{"formula": "TiMg₂GeN₄", "sg": "Pmn2₁, #31", "xc": "r2SCAN meta-GGA", "nearest-neighbour Ge–N distance [angstrom]": 1.87, "nearest-neighbour Ti–N distance [angstrom]": 1.90, "nearest-neighbour Mg–N distance [angstrom]": 2.05}
{"formula": "BiCuHf", "sg": "I4/mmm, #139", "xc": "r²SCAN+rVV10", "absolute value of eQV_zz/h at the copper nucleus [MHz]": 5.07, "highest NQR transition frequency for Cu [MHz]": 2.53, "electric field gradient (EFG) Vzz at bismuth nuclei [×10²¹ V/m²]": -51.0, "η of the EFG at Bi": 0.00, "absolute value of eQV_zz/h at the bismuth nucleus [MHz]": 520, "highest NQR transition frequency for Bi [MHz]": 86.7}